First-principles data

- GaN (gallium(III) nitride), cadmium-on-gallium substitution adjacent to a manganese-on-gallium substitution, charge +1, spin 1, about Cs symmetry: DFT-HSE06 net unpaired spin on all cadmium atoms combined 0.00 electrons, net unpaired spin on all gallium atoms combined 0.10 electrons, net unpaired spin on all manganese atoms combined 2.21 electrons, net unpaired spin on all nitrogen atoms combined -0.31 electrons
- beta-silicon nitride, cadmium-on-silicon substitution, charge -1, spin 1/2, about Cs symmetry: DFT-HSE06 net unpaired spin on all cadmium atoms combined 0.01 electrons, net unpaired spin on all nitrogen atoms combined 0.98 electrons, net unpaired spin on all silicon atoms combined 0.01 electrons